Ru<sub>2</sub>IrNi<sub>2</sub>Al<sub>5</sub> (P4mm), +3% axial strain along [100] at fixed cross-section / SCAN / density of states within about 0.2 eV of the Fermi level 0.396 states/eV per atom
Rh<sub>2</sub>CuAl (P4/mmm), using the Ni<sub>2</sub>CuAl cell parameters / DFT-r2SCAN / density of states within about 0.2 eV of the Fermi level 0.931 states/eV per atom / mean Fermi velocity 3.575 10⁵ m/s / Drude plasma energy (mean over directions) 6.186 eV / Drude plasma energy (in the basal plane) 6.153 eV / Drude plasma energy (along c) 6.250 eV / resistivity times mean free path, ρλ (mean over directions) 6.011 10⁻¹⁶ Ω m²
Sn4SiGe3 (Pmm2) / rSCAN / density of states within about 0.2 eV of the Fermi level 0.069 states/eV per atom
LaLuZrGa<sub>2</sub> (I-4m2), 2 GPa / DFT-PBEsol / density of states within about 0.2 eV of the Fermi level 1.006 states/eV per atom
PbGe7 (Pmm2) / DFT-PBEsol / density of states within about 0.2 eV of the Fermi level 0.076 states/eV per atom / shear modulus (Hill average) 36.52 GPa / Young's modulus (Hill average) 90.69 GPa / Poisson's ratio (Hill average) 0.242 / longitudinal speed of sound in a polycrystal 4.234 km/s / transverse speed of sound in a polycrystal 2.471 km/s
Nb<sub>2</sub>MoZn (P4/mmm) / r2SCAN+rVV10 / density of states within about 0.2 eV of the Fermi level 0.458 states/eV per atom
BaAu<sub>2</sub>B<sub>2</sub> (I4/mmm), using the BaRh<sub>2</sub>B<sub>2</sub> cell parameters / DFT-r2SCAN / density of states within about 0.2 eV of the Fermi level 0.341 states/eV per atom / Drude plasma energy (mean over directions) 5.861 eV / Drude plasma energy (in the basal plane) 6.650 eV / Drude plasma energy (along c) 3.820 eV / resistivity times mean free path, ρλ (mean over directions) 12.24 10⁻¹⁶ Ω m² / resistivity times mean free path, ρλ (in the basal plane) 9.583 10⁻¹⁶ Ω m²
B2 CoHf (Pm-3m) / DFT-PBEsol (remark: not the ground state) / density of states within about 0.2 eV of the Fermi level 1.083 states/eV per atom / mean Fermi velocity 3.849 10⁵ m/s / spin polarisation near the Fermi level -13.86 % / largest spin moment on one atom 0.468 μB